Calculated properties

Q: What does r²SCAN+rVV10 give for the (001) facet of YZr₄N₄ (yttrium zirconium nitride) (I4/m)?
A: The specific surface energy is 1.76 J/m2.

Task: estimate the r²SCAN result for the (112) facet of La-In-Sn compound La₂In₃Sn₃ (P4mm).
Answer: specific surface energy 0.63 J/m2

Q: What does r²SCAN+rVV10 give for the (114) facet of Zr₃Fe₄Si₄ (zirconium iron silicide) (Immm)?
A: The specific surface energy is 2.39 J/m2.

Q: What does r²SCAN give for the (010) facet of Ba₂Sc₂O₅ (barium scandium oxide) (Ima2)?
A: The specific surface energy is 1.13 J/m2.

Task: estimate the r²SCAN result for Ru₂SiB₂(102) (I4/mmm).
Answer: specific surface energy 2.32 J/m2

Task: estimate the r²SCAN result for the (110) facet of Zr-Mn-Ir compound ZrMnIr (Imma).
Answer: specific surface energy 2.29 J/m2

Task: estimate the r²SCAN result for the (0001) surface of CaNbB4 (P6/mmm).
Answer: specific surface energy 1.69 J/m2

Q: What does r²SCAN give for the (121) facet of Nb₂NiSi₂ (niobium nickel silicide) (Immm) (nonmagnetic calculation)?
A: The specific surface energy is 2.24 J/m2.

Q: What does r²SCAN give for cubic ZrPt₃(111)?
A: The specific surface energy is 1.84 J/m2.

Q: What does r²SCAN+rVV10 give for the (101̄0) facet of BaTaSe₃ (barium tantalum selenide) (P6₃/mmc)?
A: The specific surface energy is 0.38 J/m2.

Task: estimate the r²SCAN result for strontium metaniobate(012) (P2₁/c).
Answer: specific surface energy 0.84 J/m2

Task: estimate the r²SCAN+rVV10 result for lithium monoboride(0001) (R3̄m).
Answer: specific surface energy 0.26 J/m2

Q: What does r²SCAN give for the (001) facet of Sr₂₃MgSn₄O₃₂ (strontium magnesium tin oxide) (Cmmm)?
A: The specific surface energy is 0.60 J/m2.

Q: What does r²SCAN give for the (111) facet of Ni-Pd compound Ni₇Pd (Fm3̄m)?
A: The specific surface energy is 1.93 J/m2.

Task: estimate the r²SCAN result for the (221) facet of Er₃GaS₆ (erbium gallium sulfide) (Cmc2₁).
Answer: specific surface energy 0.61 J/m2

Q: What does r²SCAN give for the (130) facet of Nb-V compound Nb₃V (Cmcm)?
A: The specific surface energy is 2.35 J/m2.

Q: What does r²SCAN give for the (112̄2) facet of K₄Hf₅O₁₂ (potassium hafnium oxide) (P3̄m1)?
A: The specific surface energy is 1.09 J/m2.

Q: What does r²SCAN+rVV10 give for the (112̄3) facet of Lu-Pt-Cu compound LuPt₂Cu₃ (R3m)?
A: The specific surface energy is 2.00 J/m2.

Task: estimate the r²SCAN+rVV10 result for Al₇Si₁₆AsO₄₈(010) (P1).
Answer: specific surface energy 0.13 J/m2

Q: What does r²SCAN give for the (022̄1) facet of Pb₂HfZrO₆ (lead hafnium zirconium oxide) (R3)?
A: The specific surface energy is 1.15 J/m2.

Q: What does r²SCAN+rVV10 give for Mo₈BrF₄₇(301) (I4mm) (remark: perhaps lowered by a distortion)?
A: The specific surface energy is 0.04 J/m2.

Task: estimate the r²SCAN result for the (21-1) surface of Ti4TaIr (C2/m).
Answer: specific surface energy 2.33 J/m2

Q: What does r²SCAN+U give for the (131) facet of La₃VO₆ (lanthanum vanadium oxide) (Cmc2₁)?
A: The specific surface energy is 0.94 J/m2.

Q: What does r²SCAN give for the (001) facet of La₂Pd₅Ge₂ (lanthanum palladium germanide) (P4/mmm)?
A: The specific surface energy is 1.19 J/m2.